Calculations on an O atom (bonded to 2 In and 1 Ga; 3.11 Å from the defect) at an O vacancy (charge +2; the missing O was bonded to 1 In, 1 Ga and 2 Zn; nearest metals In at 2.3 Å, Zn at 2.4 Å, Zn at 2.5 Å, Ga at 2.8 Å and Zn at 3.4 Å) in InGaZnO4 in a low-density amorphous state at 5.24 g/cm³ with HSE06 on r²SCAN geometries (remark: such values missed their lab check; a learned potential made the glass) yield a quadrupole coupling C_Q of ¹⁷O of 6.37 MHz.